transition-state theory on optB88-vdW//r2SCAN+rVV10 predicts that tricarbonyl(1,3-cyclohexadiene)ruthenium adsorbed on a full inhibitor layer of acetic acid (bound by AcOH + OH* → C2H3O2* + H2O; 0.7 per nm²) on methylated amorphous SiO2 as a model for SiOCH, with 2.8 Si–CH3 nm⁻² and 1.4 OH nm⁻² (A = 1.45 nm², P = 10 Pa) (remark: not checked against measurements; one patch of a glass that a learned potential made; the slab may have a lower form; with estimated vibrations) has a log10 of the equilibrium fractional coverage by the intact molecule, ignoring reactions (250 °C) of -7.6.